Simulation summary

Task: estimate the ωB97X-D3(BJ) result for the product complex of the gas-phase reaction Zr(N(CH3)2)4 + SiH(NH2)3 → ZrH(N(CH3)2)3 + Si(NH2)3(N(CH3)2) (singlet; second reactant: a molecular model of a hydride on nitride; surface modeled: silicon nitride).
Answer: entropy at 298 K and 1 bar relative to the separated reactants -238.5 J/(mol K), Zr-Si distance (additional bond between the two reactants) 2.86 Å, Zr-Si Mayer bond order (additional bond between the two reactants) 0.20, Zr-N distance (additional bond between the two reactants) 2.48 Å, Zr-N Mayer bond order (additional bond between the two reactants) 0.33 and total Hirshfeld charge on the first reactant's atoms 0.01 e

Q: What does ωB97X-D3(BJ) give for the product complex of the gas-phase protolysis RuCp2 + HCl → RuCpCl + CpH (S = 0)?
A: The entropy at 298 K and 1 bar relative to the separated reactants is -125.4 J/(mol K) and the total Hirshfeld charge on the first reactant's atoms is 0.31 e.

Task: estimate the ωB97X-D3(BJ) result for the product complex of the gas-phase ligand exchange GaF3 + AlH(CH3)2 → GaHF2 + Al(CH3)2F (singlet).
Answer: entropy at 298 K and 1 bar relative to the separated reactants -171.6 J/(mol K), F-Al distance (additional bond between the two reactants) 1.84 Å, F-Al Mayer bond order (additional bond between the two reactants) 0.56 and total Hirshfeld charge on the first reactant's atoms -0.09 e

Q: What does ωB97X-D3(BJ) give for the precursor complex in the gas-phase formation of Si(OSiH3)3(NHSiCl2(CH2CH2CH3)) and HCl from SiCl3(CH2CH2CH3) and Si(NH2)(OSiH3)3 (singlet; second reactant: a molecular model of an amino group on oxide; surface modeled: silicon oxynitride)?
A: The entropy at 298 K and 1 bar relative to the separated reactants is -184.4 J/(mol K) and the total Hirshfeld charge on the first reactant's atoms is 0.03 e.

Q: What does ωB97X-D3(BJ) give for the product complex for the gas-phase ligand-exchange reaction PtF6 + AlH(CH3)2 → PtHF5 + Al(CH3)2F (spin triplet)?
A: The entropy at 298 K and 1 bar relative to the separated reactants is -123.5 J/(mol K), the F-Al distance (shorter additional bond between the two reactants) is 1.84 Å, the F-Al Mayer bond order (shorter additional bond between the two reactants) is 0.59, the F-Al distance (longer additional bond between the two reactants) is 1.88 Å, the F-Al Mayer bond order (longer additional bond between the two reactants) is 0.54 and the total Hirshfeld charge on the first reactant's atoms is -0.51 e.

Q: What does ωB97X-D3(BJ) give for the product complex for the gas-phase ligand-exchange reaction MoOCl4 + Al(C2H5)3 → MoO(C2H5)Cl3 + Al(C2H5)2Cl (S = 0)?
A: The entropy at 298 K and 1 bar relative to the separated reactants is -193.9 J/(mol K), the Mo-H distance (additional bond between the two reactants) is 2.26 Å, the Mo-H Mayer bond order (additional bond between the two reactants) is 0.14, the Cl-Al distance (additional bond between the two reactants) is 2.30 Å, the Cl-Al Mayer bond order (additional bond between the two reactants) is 0.58 and the total Hirshfeld charge on the first reactant's atoms is -0.04 e.

Q: What does ωB97X-D3(BJ) give for the reactant complex of the gas-phase protolysis ScBr3 + HCOOH → Sc(HCOO)Br2 + HBr (singlet)?
A: The entropy at 298 K and 1 bar relative to the separated reactants is -159.5 J/(mol K) and the total Hirshfeld charge on the first reactant's atoms is -0.23 e.

Task: estimate the ωB97X-D3(BJ) result for the reactant complex of the gas-phase reaction Si(CH3)3(NHSi(CH3)3) + Si(NH2)(OSiH3)3 → Si(CH3)3(NHSi(OSiH3)3) + Si(CH3)3(NH2) (singlet; second reactant: a molecular model of an amino group on oxide; surface modeled: silicon oxynitride).
Answer: entropy at 298 K and 1 bar relative to the separated reactants -208.9 J/(mol K) and total Hirshfeld charge on the first reactant's atoms 0.03 e

Task: estimate the ωB97X-D3(BJ) result for the product complex of the gas-phase protolysis Rh(cod)Cp + HI → Rh(cod)I + CpH (singlet; cod: 1,5-cyclooctadiene).
Answer: entropy at 298 K and 1 bar relative to the separated reactants -162.1 J/(mol K) and total Hirshfeld charge on the first reactant's atoms 0.30 e

Q: What does ωB97X-D3(BJ) give for the reactant complex of the gas-phase oxidative addition IrCl3 + NH3 → IrH(NH2)Cl3 (triplet)?
A: The entropy at 298 K and 1 bar relative to the separated reactants is -137.9 J/(mol K), the total Hirshfeld charge on the first reactant's atoms is -0.34 e and the net spin population on the first reactant's atoms is 1.98.

Task: estimate the ωB97X-D3(BJ) result for the prereactive complex in the gas-phase abstraction reaction of H atoms with WOF4 forming WOF3 and HF (doublet state).
Answer: entropy at 298 K and 1 bar relative to the separated reactants -44.0 J/(mol K), total Hirshfeld charge on the first reactant's atoms 0.00 e and net spin population on the first reactant's atoms 0.01

Q: What does ωB97X-D3(BJ) give for the reactant complex of the gas-phase oxidative addition RhCp(CO) + HCl → RhHCpCl(CO) (S = 0)?
A: The entropy at 298 K and 1 bar relative to the separated reactants is -130.8 J/(mol K) and the total Hirshfeld charge on the first reactant's atoms is -0.17 e.

Q: What does ωB97X-D3(BJ) give for the product complex for the gas-phase ligand-exchange reaction Al(C2H5)3 + Si2H6 → AlH(C2H5)2 + CH3CH2SiH2SiH3 (S = 0)?
A: The entropy at 298 K and 1 bar relative to the separated reactants is -164.5 J/(mol K), the Al-Si distance (additional bond between the two reactants) is 3.05 Å, the Al-Si Mayer bond order (additional bond between the two reactants) is 0.14, the Al-H distance (additional bond between the two reactants) is 1.95 Å, the Al-H Mayer bond order (additional bond between the two reactants) is 0.20 and the total Hirshfeld charge on the first reactant's atoms is 0.01 e.

Q: What does ωB97X-D3(BJ) give for the product complex of the gas-phase ligand exchange Ir(EtCp)(chd) + Al(CH3)3 → Ir(CH3)(chd) + Al(EtCp)(CH3)2 (singlet; chd: 1,3-cyclohexadiene)?
A: The entropy at 298 K and 1 bar relative to the separated reactants is -194.5 J/(mol K), the Ir-Al distance (additional bond between the two reactants) is 2.47 Å, the Ir-Al Mayer bond order (additional bond between the two reactants) is 0.51 and the total Hirshfeld charge on the first reactant's atoms is 0.19 e.

Q: What does ωB97X-D3(BJ) give for the product complex of the gas-phase ligand exchange Ga(CH3)3 + AlCl3 → Ga(CH3)2Cl + Al(CH3)Cl2 (singlet)?
A: The entropy at 298 K and 1 bar relative to the separated reactants is -161.1 J/(mol K), the Ga-Cl distance (additional bond between the two reactants) is 2.40 Å, the Ga-Cl Mayer bond order (additional bond between the two reactants) is 0.47 and the total Hirshfeld charge on the first reactant's atoms is 0.04 e.

Q: What does ωB97X-D3(BJ) give for the reactant complex of the gas-phase reaction MoO2Br2 + Si(NH2)(OSiH3)3 → MoO2(NHSi(OSiH3)3)Br + HBr (singlet; second reactant: a molecular model of an amino group on oxide; surface modeled: silicon oxynitride)?
A: The entropy at 298 K and 1 bar relative to the separated reactants is -241.6 J/(mol K), the Mo-O distance (additional bond between the two reactants) is 2.45 Å, the Mo-O Mayer bond order (additional bond between the two reactants) is 0.15 and the total Hirshfeld charge on the first reactant's atoms is -0.14 e.

Task: estimate the ωB97X-D3(BJ) result for a ligand-exchange intermediate for ScBr3(g) + AlI3(g) → ScBr2I(g) + AlBrI2(g) (singlet spin state, old bonds retained alongside the new).
Answer: entropy at 298 K and 1 bar relative to the separated reactants -167.4 J/(mol K) and total Hirshfeld charge on the first reactant's atoms -0.04 e

Task: estimate the ωB97X-D3(BJ) result for the product complex of the gas-phase silylation CoCp(CO)2 + SiH4 → Co(SiH3)(CO)2 + CpH (S = 0).
Answer: entropy at 298 K and 1 bar relative to the separated reactants -154.0 J/(mol K), C-Si distance (additional bond between the two reactants) 2.67 Å, C-Si Mayer bond order (additional bond between the two reactants) 0.14 and total Hirshfeld charge on the first reactant's atoms 0.04 e

Task: estimate the ωB97X-D3(BJ) result for the reactant complex of the gas-phase reaction HfCpCl3 + HOSiH2OSiH2OH → Hf(OSiH2OSiH2OH)Cl3 + CpH (singlet; path: direct proton transfer from the second OH; second reactant: a molecular model of a pair of neighbouring silanols; surface modeled: silica).
Answer: entropy at 298 K and 1 bar relative to the separated reactants -233.2 J/(mol K), Hf-O distance (additional bond between the two reactants) 2.38 Å, Hf-O Mayer bond order (additional bond between the two reactants) 0.35 and total Hirshfeld charge on the first reactant's atoms -0.21 e

Task: estimate the ωB97X-D3(BJ) result for the entrance-channel complex of the gas-phase MoOCl4 + Si(NH2)(OSiH3)3 → MoO(NH2)Cl3 + SiCl(OSiH3)3 reaction (singlet; second reactant: a molecular model of an amino group on oxide; surface modeled: silicon oxynitride).
Answer: entropy at 298 K and 1 bar relative to the separated reactants -198.8 J/(mol K) and total Hirshfeld charge on the first reactant's atoms 0.00 e

Task: estimate the ωB97X-D3(BJ) result for the reactant complex of the gas-phase reaction Al(CH3CH(CH3)O)(CH3)2 + Si(NH2)(OSiH3)3 → Al(CH3)2(NH2) + Si(OSiH3)3(OCH(CH3)2) (singlet; second reactant: a molecular model of an amino group on oxide; surface modeled: silicon oxynitride).
Answer: entropy at 298 K and 1 bar relative to the separated reactants -259.2 J/(mol K) and total Hirshfeld charge on the first reactant's atoms -0.20 e

Q: What does ωB97X-D3(BJ) give for a ligand-exchange intermediate for TiBr4(g) + BH3(g) → TiHBr3(g) + BH2Br(g) (singlet spin state, old bonds retained alongside the new)?
A: The entropy at 298 K and 1 bar relative to the separated reactants is -138.5 J/(mol K), the Ti-B distance (additional bond between the two reactants) is 2.24 Å, the Ti-B Mayer bond order (additional bond between the two reactants) is 0.46, the Ti-H distance (additional bond between the two reactants) is 1.97 Å, the Ti-H Mayer bond order (additional bond between the two reactants) is 0.26 and the total Hirshfeld charge on the first reactant's atoms is 0.10 e.

Q: What does ωB97X-D3(BJ) give for the product complex of the gas-phase silylation Ru(dmpd)2 + SiH4 → Ru(SiH3)(dmpd) + Hdmpd (singlet; Hdmpd: 2,4-dimethyl-1,3-pentadiene, dmpd: 2,4-dimethylpentadienyl)?
A: The entropy at 298 K and 1 bar relative to the separated reactants is -150.3 J/(mol K), the C-Si distance (shorter additional bond between the two reactants) is 2.84 Å, the C-Si Mayer bond order (shorter additional bond between the two reactants) is 0.12, the C-Si distance (longer additional bond between the two reactants) is 2.90 Å, the C-Si Mayer bond order (longer additional bond between the two reactants) is 0.13 and the total Hirshfeld charge on the first reactant's atoms is 0.15 e.

Task: estimate the ωB97X-D3(BJ) result for the reactant complex of the gas-phase ligand exchange RhCl(CO)2 + Zn(C2H5)2 → Rh(C2H5)(CO)2 + Zn(C2H5)Cl (singlet).
Answer: entropy at 298 K and 1 bar relative to the separated reactants -191.6 J/(mol K), Rh-C distance (additional bond between the two reactants) 2.43 Å, Rh-C Mayer bond order (additional bond between the two reactants) 0.22, Rh-H distance (shorter additional bond between the two reactants) 2.04 Å, Rh-H Mayer bond order (shorter additional bond between the two reactants) 0.16 and Rh-H distance (longer additional bond between the two reactants) 2.05 Å

Q: What does ωB97X-D3(BJ) give for the reactant complex of the gas-phase ligand exchange Ir(acac)(CO)2 + AlI3 → IrI(CO)2 + Al(acac)I2 (singlet; acac: acetylacetonate)?
A: The entropy at 298 K and 1 bar relative to the separated reactants is -177.5 J/(mol K) and the total Hirshfeld charge on the first reactant's atoms is 0.28 e.

Q: What does ωB97X-D3(BJ) give for an intermediate of the gas-phase insertion TiI4 + SiH2 → Ti(SiH2I)I3 (singlet, with both the old and the new bonds)?
A: The entropy at 298 K and 1 bar relative to the separated reactants is -151.1 J/(mol K), the Ti-H distance (additional bond between the two reactants) is 1.94 Å, the Ti-H Mayer bond order (additional bond between the two reactants) is 0.30 and the total Hirshfeld charge on the first reactant's atoms is -0.01 e.

Q: What does ωB97X-D3(BJ) give for the reactant complex of the gas-phase abstraction Ru(chd)(CO)3 + Cl → Ru(cyclo[CH2CHCHCHCHCH])(CO)3 + HCl (doublet; chd: 1,3-cyclohexadiene)?
A: The entropy at 298 K and 1 bar relative to the separated reactants is -92.9 J/(mol K), the Ru-Cl distance (additional bond between the two reactants) is 2.38 Å, the Ru-Cl Mayer bond order (additional bond between the two reactants) is 0.82, the total Hirshfeld charge on the first reactant's atoms is 0.34 e and the net spin population on the first reactant's atoms is 0.96.

Task: estimate the ωB97X-D3(BJ) result for the product complex of the gas-phase protolysis Ti(N(CH3)2)3Cp + HCl → Ti(N(CH3)2)2CpCl + HN(CH3)2 (singlet).
Answer: entropy at 298 K and 1 bar relative to the separated reactants -174.8 J/(mol K) and total Hirshfeld charge on the first reactant's atoms 0.23 e

Q: What does ωB97X-D3(BJ) give for the product complex of the gas-phase abstraction MoBr4 + SiH3 → MoBr3 + SiH3Br (quartet)?
A: The entropy at 298 K and 1 bar relative to the separated reactants is -129.5 J/(mol K), the total Hirshfeld charge on the first reactant's atoms is -0.17 e and the net spin population on the first reactant's atoms is 2.98.

Q: What does ωB97X-D3(BJ) give for the product complex for the gas-phase ligand-exchange reaction HfCl4 + Si2H6 → HfHCl3 + SiH3SiH2Cl (S = 0)?
A: The entropy at 298 K and 1 bar relative to the separated reactants is -154.2 J/(mol K), the Hf-Si distance (additional bond between the two reactants) is 3.22 Å, the Hf-Si Mayer bond order (additional bond between the two reactants) is 0.18, the Hf-H distance (additional bond between the two reactants) is 2.25 Å, the Hf-H Mayer bond order (additional bond between the two reactants) is 0.17 and the total Hirshfeld charge on the first reactant's atoms is -0.09 e.

Task: estimate the ωB97X-D3(BJ) result for the encounter complex in the gas-phase addition reaction of WO2Cl2 with NH3 yielding W(NH2O)(OH)Cl2 (S = 0).
Answer: entropy at 298 K and 1 bar relative to the separated reactants -144.2 J/(mol K), W-N distance (additional bond between the two reactants) 2.27 Å, W-N Mayer bond order (additional bond between the two reactants) 0.45 and total Hirshfeld charge on the first reactant's atoms -0.32 e

Q: What does ωB97X-D3(BJ) give for the reactant complex of the gas-phase abstraction CuI + CH3 → Cu + CH3I (doublet state)?
A: The entropy at 298 K and 1 bar relative to the separated reactants is -114.6 J/(mol K), the Cu-C distance (additional bond between the two reactants) is 1.93 Å, the Cu-C Mayer bond order (additional bond between the two reactants) is 0.92, the total Hirshfeld charge on the first reactant's atoms is 0.10 e and the net spin population on the first reactant's atoms is 0.61.